DFT results

Au4Ag3Sn2 (C2/m) by SG4 -> density of states within about 0.2 eV of the Fermi energy 0.252 states/eV per atom
ZrNbCAs (P-3m1) by HSE12s -> density of states within about 0.2 eV of the Fermi energy 0.175 states/eV per atom
Pd4Ni2Ge2Si (Amm2) by r²SCAN -> density of states within about 0.2 eV of the Fermi energy 0.250 states/eV per atom
BaGeAs (P-6m2) by r2SCAN+SOC -> density of states within about 0.2 eV of the Fermi energy 0.408 states/eV per atom, Fermi velocity averaged over the Fermi surface 7.023 10⁵ m/s
Sc3AsTe (P21/m), (010) surface, 5.9 Å film by r2SCAN+rVV10 -> density of states within about 0.2 eV of the Fermi energy 0.992 states/eV per atom
Ca4PtAu, (001) thin film, ~11 Å thick, indexed on the ordered crystal's axes, outermost Ca replaced by Eu by PBEsol -> density of states within about 0.2 eV of the Fermi energy 0.749 states/eV per atom, spin polarization P close to the Fermi level 16.71 %, largest atomic spin magnetic moment 6.869 μB
Ba5Sr4Mg (P4/mmm), (101) surface, 12.9 Å film by PBEsol (remark: doubtful) -> density of states within about 0.2 eV of the Fermi energy 1.719 states/eV per atom
BaNiGa2 (Cmcm), (001) surface, 14.1 Å film by r²SCAN -> density of states within about 0.2 eV of the Fermi energy 0.619 states/eV per atom
ZrTa2WC4 (I-4m2), (100)-oriented surface, 6.7 Å slab by PBEsol -> density of states within about 0.2 eV of the Fermi energy 0.413 states/eV per atom
LaAu2Ag2 (I4/mmm), (100)-oriented surface, 8.0 Å slab by WC (remark: doubtful) -> density of states within about 0.2 eV of the Fermi energy 0.442 states/eV per atom
Hf2Zr3N4 (P-3m1) by BEEF-vdW -> density of states within about 0.2 eV of the Fermi energy 0.490 states/eV per atom
Ca2Ag (P-62m), (10-10)-oriented surface, 14.1 Å slab by GAM (remark: doubtful) -> density of states within about 0.2 eV of the Fermi energy 0.858 states/eV per atom
Sc4ZrAg5 (P4/mmm), (110)-oriented surface, 7.1 Å slab by r²SCAN -> density of states within about 0.2 eV of the Fermi energy 1.137 states/eV per atom
inverse Heusler Fe2CoAl, (110)-oriented surface, 8.0 Å slab by optB88-vdW -> density of states within about 0.2 eV of the Fermi energy 0.896 states/eV per atom, spin polarization P close to the Fermi level -45.36 %, largest atomic spin magnetic moment 2.596 μB
Zr3NbS8 (R-3m), free-standing 2D crystal, layer count 1 by rVV10 -> density of states within about 0.2 eV of the Fermi energy 0.444 states/eV per atom
ZrTa5Ru6 (P2/m), (001)-oriented surface, 6.8 Å slab by HSE06 -> density of states within about 0.2 eV of the Fermi energy 0.428 states/eV per atom